According to DFT (r2SCAN), S trapped at a vacancy of Sc in ScAl (Pm-3m) (S next to 7 Sc and 3 Al, one Al atom moved from its own site to a site of Sc) has a shortest sulfur-scandium distance of 2.54 Å, a shortest sulfur-aluminum distance of 3.26 Å and a d(S–V_Al) with the vacancy at the nearest ideal Al site of 0.50 Å.
According to HISS + transition-state theory with a kT/h prefactor, a regular Si-Si bond near the interface of SiO2 on Si(001) (model 2) (1.9 Å into the Si from interface 1, total charge +1, reaction: Si-H-Si → Si-Si + H on a nearby anion) (remark: one path at one site in one model; not checked against measurements) has a log10(k_forward [s⁻¹]), ZPE included, at 125 °C of -7.4 and a log10(k_forward [s⁻¹]), ZPE included, at 400 °C of 1.1.